Calculated properties

We ran DFT (r2SCAN) on tetragonal gallium aluminum antimonide (GaAlSb2) (P-4m2, no. 115) (remark: without LO-TO splitting) and found that its highest Γ-point phonon frequency is 331 cm⁻¹.